GGA-PBEsol run on CaYCuGa in F-43m finished: electron-phonon resistivity at 300 K = 43 μΩ·cm
HSE03 run on In2Al2N3P in Cm, +1% uniaxial strain along [001] finished: calculated minimum direct band gap = 0.334 eV, strain energy per atom = 0.813 meV atom⁻¹, axial stress under uniaxial loading (tensile positive) = 1.776 GPa
mBEEF run on VMo3 in Immm finished: calculated electronic band gap = 0.0 eV
r2SCAN meta-GGA run on RbCa2O6I in R-3 finished: highest zone-center phonon frequency of the computed cell = 736.6 cm-1
GGA-PBEsol run on AgScGeO4 in I-4 finished: average volume per atom = 16 Å³ per atom
HSE06 hybrid DFT run on CsK3Ag2Sb2 in Pm finished: heat of formation = -0.5 eV/atom
rVV10 run on Y3B2 in R-3m finished: electronic density of states near the Fermi level (within about 0.2 eV) = 1.147 states/eV per atom
r2SCAN meta-GGA run on La4Cu3Zn in P4/mmm, at 8 GPa finished: average volume per atom = 22 Å³ per atom
DFT-LDA run on Sr2AuP in R3m (remark: doubtful: it includes the strain energy of another functional's geometry) finished: heat of formation = -0.8 eV/atom
GGA-PBEsol run on HfCuAl5 in P4/mmm finished: lowest zone-centre optic mode frequency (negative when imaginary) = 124.1 cm-1, ρ_ph(300 K) in the ab plane = 18.32 μΩ·cm, phonon resistivity ρ_ph parallel to c at room temperature = 20.86 μΩ·cm, e-ph coupling constant = 0.569, conduction-electron mean free path at room temperature = 6.483 nm
GGA-PBEsol run on K6B2Sb2AsP in P1 finished: mean high-frequency relative permittivity = 5.136, direction-averaged n(0) = 2.266
GGA-PBEsol run on Rb4HCl3 in Cmmm finished: average volume per atom = 33 Å³ per atom